Simulation summary

α-cristobalite SiO2(101) with 4.9 single silanols per nm², band of the bend of OH bonded to Si (mixed with the Si-O stretch of OH bonded to Si; motion of the slab's own bonds; 2 modes per cell) at the reacting site before the step O-HfBr3* + H → O-HfBr2* + HBr (earlier: HfBr4 binds at O-H and loses Br as HBr), 1.6 nm² cell | r2SCAN+rVV10 (remark: not checked against measurements; less sure, as it couples to atoms that were held) | infrared intensity (per cell, field normal to the surface) 70 km/mol